Compound	Symmetry	Theory	Result
Ba2LaSbO6	Pn-3	r2SCAN + spin-orbit coupling	spin splitting of the valence band 0.00 meV; valence-band spin-splitting coefficient α 0.00 eV Å; conduction-band spin splitting 0.00 meV; conduction-band spin-splitting coefficient α 0.00 eV Å
NbFe2B	Cmcm	r²SCAN	worst-axis resistivity scaling figure of merit ρ0 × λ 35.8 ×10⁻¹⁶ Ω m²
L12 PaIr3	-	r²SCAN	density of states at the Fermi level 0.42 per eV per atom
RhIn6Sb2	P-62m	r2SCAN+rVV10	rhodium 4d occupation number per atom 8.5; centre of gravity of the occupied Rh 4d states with respect to the Fermi energy -2.52 eV; indium 5s occupation number per atom 1.3; centre of gravity of the occupied In 5s states with respect to the Fermi energy -4.92 eV; indium 5p occupation number per atom 1.7; centre of gravity of the occupied In 5p states with respect to the Fermi energy -4.04 eV
LiFeWO4Cl	P21/m	r2SCAN+U	largest sphere-integrated spin magnetisation 3.40 μB
Rb3NaIr2O8	C2/m	r²SCAN	energy above the convex hull 115 meV per atom; energy of cohesion 4.04 eV per atom; calculated density 5.16 g/cc; ΔEf with SOC -1.176 eV per atom
Y3RuRh	P21/c	r²SCAN	E_form -0.5 eV per atom
ThPtH	P21/m	r²SCAN	imaginary part of the interband dielectric function at 0.5 eV 35; imaginary part of the interband dielectric function at 0.75 eV 18; imaginary part of the interband dielectric function at 1 eV 12; imaginary part of the interband dielectric function at 1.25 eV 12; imaginary part of the interband dielectric function at 1.5 eV 14; imaginary part of the interband dielectric function at 2 eV 14
Ca2MgIn	Fm-3m	r²SCAN	incompressibility 33 GPa
Gd(NO3)3·6H2O	P-1	HSE	computed minimum vertical gap between the valence and conduction bands 5.40 eV
BaCu4S3	Pnma	r²SCAN	mean Bader atomic volume of barium 25.4 Å3; mean Bader atomic volume of copper 13.0 Å3; mean Bader atomic volume of sulfur 22.9 Å3
NaPbIn2Br6	R3	r2SCAN+rVV10	mean Bader atomic volume of sodium 9.8 Å3; mean Bader atomic volume of lead 25.9 Å3; mean Bader atomic volume of indium 25.8 Å3; mean Bader atomic volume of bromine 40.9 Å3